DFT results

Cs2LaAgI6 in P-3m1 by WC => calculated band gap 2.45 eV
NbCuGe in I4/mmm by DFT-PBEsol => bulk modulus 182 GPa
InSiTe<sub>3</sub> in P-31m by DFT (r2SCAN) (remark: doubtful: it includes the strain energy of another functional's geometry) => formation energy -0.30 eV per atom
WIr4Al5 in P4/mmm by MACE-MPA-0 (machine-learned potential) (remark: without LO-TO splitting) => highest zone-center phonon 383 cm⁻¹
LaAgMgIn4 in P4/mmm by HSE12s => calculated band gap 0.00 eV
Y2BiSbSe6 in Pm by WC => electron effective mass 0.57 electron masses
ScAg5Si in P4/mmm, on the lattice of ScPt5Si by DFT-PBEsol => density of states within about 0.2 eV of the Fermi level 0.553 states/eV per atom
Sb3GaSe2S2Te2 in Cm by rVV10 => volume 28.7 Å³ per atom